[HSEsol] AuAg2Pt3Mg6Ba3 (space group Fmm2, #42) (remark: doubtful: it includes the strain energy of another functional's geometry): energy of mixing ΔE_mix (reference states: BaMg2PtAu and BaMg2PtAg, both in space group I4mm) = 0.139 meV per atom